Within rVV10, neutral O in an interstitial position (O_i) in 2H-VSe2 (24-atom supercell, V-rich conditions) is found to have a formation energy of 2.1 eV. Within HSE06, a neutral Ga vacancy (site 2 of 3) in Ga6PAs5 in P-4m2 (24-atom cell, from the pure elements) (remark: doubtful: it includes the strain energy of another functional's geometry) is found to have a formation energy of 4.2 eV.